formula	space group	theory	result
monoclinic ZrNa$_{2}$TeSe$_{2}$	C2/m	r2SCAN+rVV10	electric field gradient V$_{zz}$ at Se -2.58 ×10²¹ V/m²; η of the EFG at Se 0.84
cubic IrLaSi	P2$_{1}$3	r²SCAN	dip position in the reflection spectrum 400 nm; reflectance at the local minimum of the reflection spectrum 43 %
tetragonal InNbFe$_{2}$	P4/mmm	r²SCAN	logarithmic volume derivative of the magnetic moment 1.03; modulus of hydrostatic compression 133 GPa
CaOsSi	P4/nmm	r²SCAN	imaginary dielectric function ε$_{2}$ (interband only) at 3 eV 11; imaginary dielectric function ε$_{2}$ (interband only) at 5 eV 7.4
tetragonal AuFeSc$_{2}$C	P4/mmm	r²SCAN	L* value 73; a* value -3; b* 3; chroma C* 4
triclinic NiK$_{6}$Si$_{2}$O$_{8}$	P$\bar{1}$	HSE06	computed min. direct gap 4.44 eV; computed fundamental gap including spin–orbit effects 4.42 eV
monoclinic Th$_{2}$CeNa$_{3}$Te$_{6}$	C2/m	r2SCAN+rVV10	Ce 5d contribution to N(E$_{F}$) in states per eV per Ce atom 1.15; Ce 4f contribution to N(E$_{F}$) in states per eV per Ce atom 1.93; Th 6d contribution to N(E$_{F}$) in states per eV per Th atom 1.69; Th 5f contribution to N(E$_{F}$) in states per eV per Th atom 0.42; Te 5s contribution to N(E$_{F}$) in states per eV per Te atom 0.005; Te 5p contribution to N(E$_{F}$) in states per eV per Te atom 0.11
rhombohedral Ga$_{2}$Pt$_{7}$Ca$_{3}$	R$\bar{3}$m	r²SCAN	ε′(633 nm) -5.6; dielectric loss factor ε″ at 633 nm wavelength 21